We ran MS2 on Nb1 Ru6 Ta1 Ti4 [Amm2, #38] (remark: doubtful: it includes the strain energy of another functional's geometry) and found that its ΔE_mix vs. Cmmm Ti2TaRu3 and Cmmm Ti2NbRu3 is -0.829 meV/atom.